Calculated properties

a calculation of effective masses (r2SCAN on HSE06+D3's structure, without spin-orbit coupling) run on GaSbSe3 (Pnma) finished: mean hole mass = 0.81 mₑ, hole mass in the lightest direction = 0.39 mₑ, hole mass in the heaviest direction = 2.24 mₑ, density-of-states mass of the holes = 1.45 mₑ, holes' distance to the next band at their edge = 0.12 eV, holes' least distance to the next band, among the states near their edge = 0.00 eV